According to DFT-r2SCAN, a Hf substitutional on Nb (Hf$_\text{Nb}$) in orthorhombic Nb1 O5 V1 in No. 31 (25% Hf doping) (remark: doubtful) has a cell parameter along the c axis of 12.35 Å.
At the DFT-r2SCAN level, a Lu substitutional on Ti (Lu$_\text{Ti}$) in tetragonal PbTiO$_{3}$ in No. 99 (on 1 of 8 sublattice sites) (remark: doubtful) shows a cell parameter along the c axis of 4.554 Å and a relative change in volume per atom of 2.408 %.
At the DFT-r2SCAN level, a Sb substitutional on Te (Sb$_\text{Te}$) (6-fold site) in orthorhombic Rb2 Sn1 Te5 in No. 69 (on 1 of 20 sublattice sites) shows a cell parameter along the c axis of 15.82 Å, an average bond length at the dopant site (2 nearest neighbors) of 2.837 Å and a relative change in volume per atom of 1.025 %.
According to DFT-r2SCAN, a Co substitutional on Pt (Co$_\text{Pt}$) (site 1 of 3) in orthorhombic As1 Ga3 Pt4 Sr2 in No. 21 (on 1 of 12 sublattice sites) has a cell parameter along the c axis of 9.919 Å, an average bond length at the dopant site (4 nearest neighbors) of 2.465 Å and a relative change in volume per atom of -0.543 %.
According to DFT-HSE06, a Si substitutional on O (Si$_\text{O}$) in tetragonal Ge1 O4 Zr1 in No. 88 (12.5% Si doping) has a cell parameter along the c axis of 13.77 Å, an average nearest-neighbor distance at the doped site of 1.645 Å and a relative change in volume per atom of 36.77 %.
At the DFT-r2SCAN level, a Cr substitutional on Ti (Cr$_\text{Ti}$) in tetragonal Al1 N1 Ti1 in No. 119 (on 1 of 10 sublattice sites) shows a cell parameter along the c axis of 8.075 Å, an average bond length at the dopant site (3 nearest neighbors) of 2.011 Å and a relative change in volume per atom of -0.644 %.
At the DFT-r2SCAN level, P substituting for Te (site 2 of 2) in RbTe in P-62m (1 in 18) (remark: doubtful: the cells may differ in a second way, such as a distortion that only some of them made, so their differences needn't come from the stated change) shows a cell parameter along the c axis of 6.505 Å and a relative change in volume per atom of -1.817 %.
At the DFT-r2SCAN level, a Ge substitutional on N (Ge$_\text{N}$) in trigonal Cs1 N1 O2 in No. 152 (16.7% Ge doping) shows a cell parameter along the c axis of 7.932 Å, an average bond length at the dopant site (2 nearest neighbors) of 1.702 Å and a relative change in volume per atom of 5.424 %.
At the DFT-PBEsol level, a Na substitutional on Ag (Na$_\text{Ag}$) in rhombohedral Ag3 As1 O4 in No. 161 (on 1 of 12 sublattice sites) shows a cell parameter along the c axis of 10.45 Å, an average bond length at the dopant site (4 nearest neighbors) of 2.328 Å and a relative change in volume per atom of -0.132 %.
According to DFT-r2SCAN, Cl substituting for O in Bi2CuO4 in P4/ncc (1 in 16) (remark: not the ground state) has a cell parameter along the c axis of 5.919 Å, an average nearest-neighbor distance at the doped site of 2.372 Å and a relative change in volume per atom of 5.408 %.
At the DFT-r2SCAN level, a Sc substitutional on Ca (Sc$_\text{Ca}$) in trigonal Au1 Ca3 Ge2 Sn3 in No. 157 (on 1 of 9 sublattice sites) shows a cell parameter along the c axis of 4.407 Å, an average bond length at the dopant site (11 nearest neighbors) of 3.278 Å and a relative change in volume per atom of -0.990 %.
At the r²SCAN+D3(BJ) level, YbOBr in P4/nmm (remark: doubtful) shows a cell parameter along the c axis of 8.405 Å, an average distance from each atom to its closest neighbor of 2.500 Å and an average interlayer spacing of 8.405 Å. When YbOBr (P4/nmm) is measured, c = 8.362 Å (PbFCl type).
According to DFT-r2SCAN, a Se substitutional on Br (Se$_\text{Br}$) in rhombohedral Br6 Sn1 Zr1 in No. 148 (on 1 of 24 sublattice sites) (remark: doubtful) has a cell parameter along the c axis of 19.01 Å.
At the r²SCAN+D3(BJ) level, I substituting for S (next to 3 Mo) in TaMoS4 in P-6m2 (1 in 16) (remark: doubtful) shows a cell parameter along the c axis of 12.32 Å.
At the r²SCAN+D3(BJ) level, a Sc substitutional on Nb (Sc$_\text{Nb}$) in 2H-NbSe$_{2}$ (12.5% Sc doping) (remark: doubtful: a label or description may not fit the structure that was computed) shows a cell parameter along the c axis of 12.88 Å.
At the DFT-r2SCAN level, a Ga substitutional on Al (Ga$_\text{Al}$) (next to 11 Al and 1 Ge) in tetragonal Al8 Ge1 in No. 139 (on 1 of 24 sublattice sites) shows a cell parameter along the c axis of 3.948 Å, an average bond length at the dopant site (12 nearest neighbors) of 2.839 Å and a relative change in volume per atom of 0.430 %.
According to DFT-HSE06, a Se substitutional on O (Se$_\text{O}$) (site 1 of 2) in rhombohedral Cd1 N3 O6 Tl1 in No. 146 (8.33% Se doping) has a cell parameter along the c axis of 9.474 Å, an average nearest-neighbor distance at the doped site of 1.844 Å and a relative change in volume per atom of 9.187 %.
At the DFT-r2SCAN level, Ni substituting for Re in ReSTe in I-4m2 (1 in 8) shows a cell parameter along the c axis of 10.25 Å, an average bond length at the dopant site (3 nearest neighbors) of 2.308 Å and a relative change in volume per atom of 1.655 %.
At the DFT-r2SCAN level, a Ga substitutional on Si (Ga$_\text{Si}$) in tetragonal C1 Ge1 Si1 in No. 119 (on 1 of 10 sublattice sites) shows a cell parameter along the c axis of 15.10 Å, an average bond length at the dopant site (2 nearest neighbors) of 2.021 Å and a relative change in volume per atom of -0.451 %.
According to DFT-HSE06, F substituting for P in chalcopyrite CdSnP2 in I-42d (1 in 16) has a cell parameter along the c axis of 11.35 Å, an average bond length at the dopant site (4 nearest neighbors) of 2.578 Å and a relative change in volume per atom of -1.751 %.
According to DFT-HSE06, a Se substitutional on O (Se$_\text{O}$) in tetragonal BaWO$_{4}$ (12.5% Se doping) has a cell parameter along the c axis of 13.94 Å, an average nearest-neighbor distance at the doped site of 2.332 Å and a relative change in volume per atom of 17.14 %.
At the r²SCAN+D3(BJ) level, tetragonal antiperovskite Li$_{2}$HOCl (remark: doubtful) shows a cell parameter along the c axis of 3.691 Å.
According to DFT-r2SCAN, an Al substitutional on Pb (Al$_\text{Pb}$) (site 3 of 7) in orthorhombic Pb7 S1 Se4 Te2 in No. 42 (on 1 of 14 sublattice sites) has a cell parameter along the c axis of 44.26 Å, an average bond length at the dopant site (6 nearest neighbors) of 3.108 Å and a relative change in volume per atom of -1.381 %.
According to DFT-r2SCAN, an Al substitutional on As (Al$_\text{As}$) (4-fold site) in monoclinic As2 Cu1 Y1 in No. 12 (on 1 of 16 sublattice sites) has a cell parameter along the c axis of 10.14 Å, an average bond length at the dopant site (4 nearest neighbors) of 2.416 Å and a relative change in volume per atom of 0.827 %.